## amorphous InGaZnO4 (cooled at 3 K/ps), O atom (bonded to 2 Ga and 1 Zn; 3.95 Å from the defect) at interstitial H (charge -1; as a hydroxyl; nearest metals Zn at 2.4 Å, Ga at 2.5 Å, In at 2.6 Å, In at 2.7 Å and Zn at 3.0 Å)
DFT (r2SCAN) results
remark: such values missed their lab check; a learned potential made the glass; it may ionize in a larger cell; metals trap two of the electrons, and in HSE06 such forms are almost never as stable as charge +1; includes a lasting rearrangement of the glass
¹⁷O NMR quadrupolar coupling parameter C_Q: 4.82 MHz
electric field gradient asymmetry parameter: 0.77